Simulation summary

Crystal, Symmetry, Method, Average distance from Se to its 9 nearest neighbors [Å]
Rb2K2SeS, Pmn21, HSE06, 3.462